Computed values

- complex of SiH2Cl2 with AlH2Cl formed when SiHCl3 and AlH3 exchange ligands in the gas phase, multiplicity: singlet: ωB97M-V//ωB97X-D3(BJ) (remark: not checked against measurements) ΔH(298 K) relative to separated reactants -101.8 kJ mol⁻¹
- amorphous SiO2 with 4.1 OH per nm², reaction O-H* + Hf(NEtMe)4 → O-Hf(NEtMe)3* + HNEtMe (Hf(NEtMe)4 = tetrakis(ethylmethylamido)hafnium) at a full inhibitor layer of (dimethylamino)trimethylsilane (bound by SiMe3(NMe2) + H* → SiC3H9* + C2H7N; 2.8 per nm²), less one molecule per cell,, 1.45 nm² cell: optB88-vdW//r²SCAN+rVV10 (remark: not checked against measurements; one patch of a glass that a learned potential made; the slab has a lower form) ΔE_r for forming the adsorbed products from the non-interacting reactants -2.03 eV, energy of the separated products relative to the separated reactants -1.21 eV
- Au3Sr7 [P63mc], structure optimized with r2SCAN: r²SCAN + Boltzmann transport with a constant mean free path (remark: this method missed its lab check; the bands' parts of the mean Hall coefficient nearly cancel, so unequal scattering could change even its sign) ordinary low-field Hall coefficient R_H for B ∥ a at 295 K (negative for electrons) -0.803 ×10⁻¹⁰ m³/C, normal Hall coefficient at 295 K in a weak magnetic field parallel to c (negative for n-type conduction) 10.4 ×10⁻¹⁰ m³/C, ordinary R_H at 295 K (low-field limit, directional average, negative if electron-like) 2.93 ×10⁻¹⁰ m³/C
- gas-phase reaction Ba(triaz)2 → Ba(triaz) + triaz, triaz: 1,3-diisopropyltriazenido: a collision-limit estimate on ωB97M(2)//PBE0-D3(BJ) (remark: not checked against measurements) log10 of the upper-bound first-order rate constant (s⁻¹) in the high-pressure limit at 200 °C -21.3, log10 of the upper-bound first-order rate constant (s⁻¹) in the high-pressure limit at 300 °C -13.7, log10 of the upper-bound first-order rate constant (s⁻¹) in the high-pressure limit at 400 °C -8.4
- diamond cubic Si [Fd-3m], N interstitial complexed with substitutional C (N_i–C_Si), charge 0, C1 symmetry, local vibrational mode: the 3rd highest of 5, mainly a stretch of Si-C: r2SCAN harmonic wavenumber shift Δν for ¹⁵N-for-¹⁴N substitution at the defect's nitrogen atom -1.4 cm⁻¹, ¹²C→¹³C isotope shift of the harmonic frequency for the defect's C atom -20.1 cm⁻¹, change in harmonic wavenumber when one silicon-28 atom 1.73 Å from the defect's nitrogen is replaced by silicon-30 -3.5 cm⁻¹
- yttrium-doped wurtzite Ga0.75Sc0.25N (12.5% of cation sites), single-domain, fully relaxed Ga30Sc12Y6N48 supercell, one special quasi-random structure: HSE06 (remark: the same calculation in r2SCAN+rVV10 missed its lab check) d33 19.4 pm/V, d31 -7.3 pm/V, d15 -3.0 pm/V, effective thin-film piezoelectric constant d33,f, clamped in plane, along c 10.70 pm/V
- clean C54-TiSi2(001), intact adsorbed HCl, adsorbed at a surface density of 0.64 × 10¹⁴ per cm²: r²SCAN on r²SCAN+rVV10 geometries (remark: the thin slab distorts; the surface is metastable, as it has a lower form; at best metastable, as a reacted form is lower) work function of the adsorbate-covered surface 3.54 eV
- bare Mo(110) surface, surface Mo atom (bonded to H and 10 Mo; level with the adsorbate-free surface's top heavy atom; one of 6 alike) beside reacted PH3 (split into P (on Mo) and 3 × H (on Mo)), adsorbed at a surface density of 0.89 × 10¹⁴ per cm²: r²SCAN+rVV10 (remark: other products may be lower) length of the Mo–H bond 2.02 Å, smallest bonded Mo–Mo distance 2.66 Å, longest Mo–Mo bond 3.15 Å
- (Mg, Si)-codoped w-AlN with Mg on 12.5% and Si on 12.5% of cation sites, zero stress, one Al36Mg6Si6N48 SQS supercell, coherent switching path through the planar layered-hexagonal structure: HSE06 on r²SCAN+rVV10 geometries (remark: not checked against measurements) energy barrier for polarization reversal 223.5 meV per formula unit
- AlN [P63mc], ordered substitutional alloy with Sc occupying 1/8 of the Al sites, wurtzite phase, neutral Al7ScN8 cell with P3m1 symmetry, sheared on the (10-10) plane in the [-12-10] direction, all other stresses relaxed to zero: r2SCAN E_strain at shear strain γ = 21% 129.3 meV per atom, E_strain at shear strain γ = 24.5% 162.2 meV per atom
- isolated neutral N–Xe atom pair, ΔE = E_pair − ΣE_atom, lowest electronic state identified: scalar-relativistic PBE0 (remark: not checked against measurements) interaction energy at a separation of 1.1 Å 46.41 eV, interaction energy at a separation of 1.2 Å 28.94 eV, interaction energy at a separation of 1.3 Å 18.04 eV, interaction energy at a separation of 1.4 Å 11.33 eV, interaction energy at a separation of 1.5 Å 7.251 eV, interaction energy at a separation of 1.6 Å 4.810 eV
- F_O in amorphous In-Ga-Zn-O (In:Ga:Zn = 2:1:2), O site with Ga–O = 1.90 Å and Zn–O = 2.05, 2.05, 2.05 Å before defect formation, E_F = E_CBM, chemical potentials from ½F2 and ½O2: HSE06 (remark: a learned potential made the glass; not checked against measurements; one site in one model) E_f (q = +1) -1.05 eV